First-principles data

Compound; Symmetry; Case; Theory; Calculated energy band gap [eV]; lab value
W₂S₃Te; C2/m; two-dimensional (2D) nanosheet, 1L; HSE12s; 1.97; -
Tl4InBr5; I4/m; (100) surface, 15.5 Å film; DFT-PBEsol; 1.70; -
K3OBr; P4/mbm; (100) surface, 7.3 Å film; DFT-r2SCAN; 1.36; -
(001)-oriented Hf₂MgO₅ surface; Cmcm; slab thickness = 10.4 Å; LAK; 3.95; -
AgInHfS3; Cmcm; (010) surface, 22.5 Å film; DFT-HSE06; 0.81; -
Al₂AsP; P4/mmm; -; DFT-r2SCAN; 0.00; -
(0001)-oriented CrInO₃ surface; R-3; slab thickness = 9.4 Å; HISS; 4.11; -
(11-20)-oriented TiZrC₂ surface; R-3m; slab thickness = 8.0 Å; DFT-PBEsol; 0.00; -
InTeS; P21/c; (010) surface, 10.4 Å film; DFT-HSE06; 1.45; -
Al₂BaGe₂; I4/mmm; -; DFT-PBEsol; 0.00; -
(001)-oriented Ni₃CoFe surface; Cmcm; slab thickness = 5.2 Å; HISS; 0.00; -
Au₂PdCr; P4/mmm; -; DFT-r2SCAN; 0.00; -
(001)-oriented Co₅FeMn₆ surface; Immm; slab thickness = 11.9 Å; DFT-PBEsol; 0.00; -
(100)-oriented BiKO₂ surface; C2/c; slab thickness = 9.6 Å; DFT-r2SCAN; 2.47; -
(11-20)-oriented LuFrS₂ surface; R-3m; slab thickness = 7.9 Å; DFT-r2SCAN; 2.75; -
Nb₄Ta₅; Fmmm; -; DFT-PBEsol; 0.00; -
(110)-oriented SnNbTiHf surface; P4mm; slab thickness = 7.4 Å; r2SCAN+SOC; 0.00; -
PbSn₃Cs₄Br₁₂; I4/m; -; DFT-HSE06; 1.48; -
(010)-oriented Rh₃Ta₂ surface; Fdd2; slab thickness = 9.8 Å; DFT-HSE06; 0.00; -
CdKFBrCl; Pm; -; HSEsol; 4.50; -
SiGe; P2₁/m; -; DFT-r2SCAN; 0.65; Si0.5Ge0.5 (alloy, amorphous): optical gap = 1.43 eV (film, hydrogenated a-Si,Ge:H, about 50 at.% Ge, magnetron sputtered, Tauc plot)
Sb₄In₂Se₇SCl₂; P1; -; DFT-HSE06; 1.52; -
TaBa₂S₂Se₂; I4/mmm; -; r2SCAN+SOC; 0.00; -
(001)-oriented BiAgBaS₃ surface; P2₁/m; slab thickness = 8.8 Å; r2SCAN+D3(BJ)-ATM; 2.14; -
(11-20)-oriented Zn₂HgCd₂Se₅ surface; R3m; slab thickness = 8.3 Å; DFT-PBEsol; 1.27; -
(001)-oriented SnIrSe surface; P2₁/c; slab thickness = 8.9 Å; optB86b-vdW; 0.00; -
AuAsSe; Pca2₁; -; HSE06+D3; 0.90; -
(110)-oriented FeB-type titanium monosilicide surface; Pnma; slab thickness = 6.3 Å; DFT-HSE06; 0.00; bulk TiSi (Pnma): band gap = 0 eV (metallic, no gap)
(101)-oriented Ta₃B₂ surface; P4/mbm; slab thickness = 7.2 Å; DFT-HSE06; 0.00; -
(110)-oriented In₅ZnMg₄ surface; P4/mmm; slab thickness = 6.7 Å; DFT-HSE06; 0.00; -
BiSbSSeTe; C2/m; -; OFR2; 0.00; -
Sr2PdAg; P21/m; -; DFT-HSE06; 0.00; -